First-principles data

According to r²SCAN with HSE06 band edges, crystalline Cr on amorphous HfO2 with 7 O/nm² between them (remark: a learned potential made the glass; doubtful) has a hole barrier height of 3.41 eV.